Computed values

According to GGA-PBEsol, a P dopant on an O site (site 6 of 6) in Lu4Hf3O12 (P-1) (1 in 24) has a total spin moment per cell of 1 Bohr magnetons and a max. atomic spin moment m_s of 0.433 Bohr magnetons.

At the HSE level, a (100)-oriented surface of SrMnGe (P4/nmm) (9.9 Å film) (remark: doubtful) shows an electron work function of 2.89 eV.

At the GGA-PBEsol level, a C dopant on a N site (site 4 of 4) in Zr3Ti4N7 (R-3m) (4.76% C) shows a DOS near E_F (about ±0.4 eV) of 0.372 states/eV per atom.

According to GGA-PBEsol, a Nb dopant on a vanadium site (site 2 of 2) in V3Mo8 (C2/m) (1 in 9) has an energy of substitution of 0.18 eV.